Simulation summary

With HSE06 hybrid DFT, we obtain for Ga-site Au in ZB gallium arsenide (charge 0, spin 1, about C3v symmetry, nucleus: As with 4 Ga at 2.45 to 2.47 Å, 6.19 Å from the atom with the most spin, mean of 6 alike) (remark: the ground state is unsure; sensitive to the k-mesh; the isotropic part lacks core polarization; in a test radical the isotropic part was over 25% off the all-electron value) a smallest-magnitude principal value of the ⁷⁵As hyperfine tensor of 2.84 MHz, a ⁷⁵As principal hyperfine coupling constant of intermediate magnitude of 3.29 MHz and a principal HFCC A(⁷⁵As), greatest in magnitude of 28.3 MHz.